Calculated properties

crystal, space group, case, method, remark, result
(10-10) trigonal Al6C3SeS2 surface, P31m, t_film = 5.2 Å, DFT (PBE), -, calculated smallest direct gap 0.813 eV
(010) monoclinic FeSbS surface, P21/c, t_film = 11.7 Å, DFT (PBE), doubtful: it includes the strain energy of another functional's geometry, surface energy σ 0.94 J/m²
(100) monoclinic RuCoSi2 surface, P21, t_film = 9.1 Å, DFT (PBEsol), -, magnetic moment 0.00 μB/atom
high-temperature clinoenstatite (magnesium metasilicate), -, "Au substituting for Mg (site 2 of 2), 1-in-8 replacement", LAK, -, total magnetization of the cell 1 μB; largest atomic spin magnetic moment 0.602 μB
Mg2ZnSi3N6, Cm, -, PBE+D3(BJ), -, calculated E_gap 1.32 eV
hexagonal MoNbTe4, P-6m2, "neutral antisite Te on the Mo sublattice, 24-atom simulation cell", DFT (LDA), doubtful, electronic density of states near the Fermi level (within about 0.4 eV) 0.695 states/eV per atom
Nb4V2C3, C2/m, "(110) surface, 6.0 Å film", DFT (r2SCAN), doubtful: it includes the strain energy of another functional's geometry, surface energy σ 3.21 J/m²
(11-20) rhombohedral PbMgSe2 surface, R-3m, t_film = 8.1 Å, SCAN, doubtful: it includes the strain energy of another functional's geometry, surface energy σ 0.39 J/m²
Hg2AsI, R3m, -, PBE+D3(BJ), -, minimum optical phonon frequency ω_min at the Γ point (imaginary modes negative) 17.13 cm⁻¹
(11-20) hexagonal RhCo surface, P-6m2, t_film = 5.2 Å, DFT (PBEsol), -, average nearest-neighbor distance 2.435 Å; distance between the top and bottom atomic planes of the slab 3.967 Å; minimum interatomic distance 2.384 Å
Pb2GeSiO8, C2/m, -, DFT (r2SCAN), -, average nearest-neighbor distance 1.875 Å; unit-cell edge length b 6.163 Å; lattice parameter c 4.691 Å; cell angle beta (conventional cell) 91.28 °; mean nearest-neighbour (NN) distance of lead for a coordination number of 6 2.143 Å
trigonal Nb2W2S5Se3, P3m1, -, GFN1-xTB (tight binding), -, electronic density of states near the Fermi level (within about 0.4 eV) 0.558 states/eV per atom